First-principles data

## Rb<sub>3</sub>Np<sub>2</sub>S<sub>7</sub> (Cmmm), 237Np nuclear gamma resonance (NGR) spectrum
r2SCAN+rVV10 results
Np IS vs. NpAl<sub>2</sub>: -27 mm/s

## Ca3Pd4Ga2 (C2/m)
r2SCAN results
real relative permittivity (n² − k²) at 633 nm: -6.6
imaginary part of the dielectric function at 633 nm: 7.4

## Sr<sub>3</sub>Rh<sub>3</sub>Si<sub>2</sub> (Pnma)
r2SCAN results
avg. Bader charge (Sr): 1.30 e
avg. Bader charge (Rh): -1.35 e
avg. Bader charge (Si): 0.08 e

## SrAuAl<sub>4</sub>Ge<sub>2</sub> (R-3m)
r2SCAN results
wavelength of the dip in reflectivity: 710 nm
dip reflectance: 35 %